At the DFT-r2SCAN level, CuBa<sub>2</sub>O<sub>3</sub> [Immm] shows a shear modulus μ of 40.9 GPa, a Young's modulus of elasticity of 107 GPa, a ν of 0.31, a ρ of 6.28 g cm⁻³, a bulk modulus under hydrostatic loading of 91.1 GPa and a universal anisotropic index of 0.16.
At the r2SCAN+rVV10 level, C<sub>12</sub>H<sub>8</sub>N<sub>6</sub>O<sub>2</sub>S [C2/c] shows an n-type DOS effective mass of 2.8 m₀, an electron effective density of states (Nc) at 300 K of 1.2e+20 cm⁻³, an energy separation between the two lowest conduction bands of 0.12 eV, an effective mass of holes of 6.8 m₀, a valence band DOS mass of 7.5 m₀ and an effective density of states at the valence band edge at 300 K of 5.2e+20 cm⁻³.